First-principles data

monoclinic Li3BiF6 (P2_1/m, No. 11) by DFT (r2SCAN) => density ρ 5.14 g/cm^3, decomposition energy (negative if stable) 67 meV/atom, cohesive energy Ec 4.11 eV/atom
NaCl-type LaS by DFT (r2SCAN) => ΔEf -2.44 eV/atom [measured: formation enthalpy -456 kJ/mol (298 K)]
cubic TiFe3Co8Al4 (Pm-3m, No. 221), double counting: fixed, kelvin: 1200 by PBEsol+DMFT at 1200 K with a fixed double counting, paramagnetic => charge gap of the paramagnetic DMFT solution 0.0 eV, largest long-lived local moment of the paramagnet along a single axis from dynamical mean-field theory 2.4 μ_B, maximum DMFT instantaneous local moment √⟨m_z²⟩ 2.69 μ_B
orthorhombic MoFeAl4 (F222, No. 22) by DFT (r2SCAN) => ΔEf -0.20 eV/atom